Calculated properties

Calculations on K4Na4O2ICl3 (space group Amm2) with DFT-r2SCAN yield a mean distance from Cl to its nearest neighbour of 2.715 Å.